Computed values

Si–N bond cleavage in Si(NHSiH$_{3}$)(OH)$_{2}$-NHSiH$_{3}$ (a silicon nitride cluster model) by OH⁻ with N(CH$_{3}$)$_{4}$⁺ in aqueous solution (3 more waters included explicitly, 1 mol dm⁻³ etchant with its components already associated, proceeds associatively) was studied in ωB97M-V/SMD//B3LYP-D4 (remark: this method missed its lab check), where its electronic energy of the pre-reaction complex with respect to the separated reactants equals -85.5 kJ mol⁻¹, its electronic energy of the first transition state (Si-O bond formation) relative to the separated reactants equals -36.1 kJ mol⁻¹, its E$_{el}$(INT1, adduct) − E$_{el}$(separated reactants) equals -81.7 kJ mol⁻¹, its electronic energy of the second transition state (hydrogen transfer) with respect to the isolated reactants equals -36.0 kJ mol⁻¹, its electronic energy of the adduct intermediate IM2 with respect to the separated reactants equals -52.7 kJ mol⁻¹ and its electronic energy of transition state 3, where the silicon–nitrogen bond breaks and hydrogen is transferred, relative to infinitely separated reactants equals -51.7 kJ mol⁻¹. Si-Si bond cleavage in SiH$_{2}$(SiH$_{3}$)-SiH$_{3}$ (a cluster model of silicon) by HF$_{2}$⁻ in aqueous solution (associative pathway, 2 additional explicit waters, etchant concentration 1 mol/L) was studied in ωB97M-V/SMD//B3LYP-D4 (remark: this method missed its lab check), where its electronic energy of the pre-reaction complex with respect to the separated reactants equals -16.9 kJ mol⁻¹, its electronic energy of the first transition state (Si-F bond formation) relative to the separated reactants equals 21.4 kJ mol⁻¹, its E$_{el}$(INT1, adduct) − E$_{el}$(separated reactants) equals 10.7 kJ mol⁻¹, its E$_{el}$(TS2, Si–Si breaking) − E$_{el}$(separated reactants) equals 44.8 kJ mol⁻¹, its electronic energy of the second intermediate (bond cleaved, new group on the central atom) relative to the separated reactants equals 45.2 kJ mol⁻¹ and its electronic energy of the third transition state relative to the separated reactants (Si-O forms and 2 H transfers) equals 58.8 kJ/mol. Within ωB97M-V/SMD//B3LYP-D4, Si–Ge bond oxidation in Si(GeH$_{3}$)(OH)$_{2}$-GeH$_{3}$ (SiGe model cluster) by aqueous HO$_{2}$⁻ (4 more waters included explicitly, 1 mol dm⁻³ etchant, oxidation proceeds stepwise) (remark: this method missed its lab check) is found to have an electronic energy of the pre-reaction complex with respect to the separated reactants of -76.9 kJ mol⁻¹, an electronic energy of the first transition state (Si-O bond formation) relative to the separated reactants of -48.8 kJ mol⁻¹, an electronic energy of the intermediate adduct with respect to the isolated reactants of -73.0 kJ mol⁻¹, a relative electronic energy of TS2 (Ge-O forming, Si-Ge breaking, O-O breaking, H transfer) vs. separated reactants of -43.2 kJ mol⁻¹ and a product complex (PC) electronic energy relative to infinitely separated reactants of -546.0 kJ mol⁻¹. Within ωB97M-V/SMD//B3LYP-D4, cleavage of the Si–O bond in Si(OSiH$_{3}$)$_{2}$(CH$_{3}$)-OSiH$_{3}$, a molecular model of low-k organosilicate glass, by aqueous HF + H$_{3}$O⁺ (3 more waters included explicitly, 1 mol dm⁻³ etchant with its components already associated, proceeds associatively) (remark: this method missed its lab check) is found to have an electronic energy of the pre-reaction complex with respect to the separated reactants of -31.6 kJ mol⁻¹, a ΔE$_{elec}$ of TS1 (Si–F formation, 2 H transfers) vs. separated reactants of 4.9 kJ mol⁻¹, an E$_{el}$(INT1, adduct) − E$_{el}$(separated reactants) of 0.4 kJ mol⁻¹, an electronic energy of the second transition state (hydrogen transfer) with respect to the isolated reactants of 1.1 kJ mol⁻¹, an electronic energy of the adduct intermediate IM2 with respect to the separated reactants of -20.6 kJ mol⁻¹ and an electronic energy of the third transition state (Si–O bond breaking) with respect to the separated reactants of -19.3 kJ mol⁻¹.